DFT results

At the optB86b-vdW level, I on the Se site (I_Se) (site 2 of 4) in silicon(IV) selenide (SiSe2) (P2_1/c, No. 14) (1 in every 16 substituted) shows a calculated widest gap near the Fermi level of 1.182 eV and a calculated gap between filled and empty levels of 0.000 eV. Experiment gives undoped SiSe2 (phase not stated) a band gap of 2.4 eV.
According to HSE06, Ag on the Cu site (Ag_Cu) (site 2 of 2) in Cu3SbTe4 (I-42m, No. 121) (1 in every 12 substituted) has a density of states within about 0.4 eV of the Fermi level of 0.194 states/eV per atom.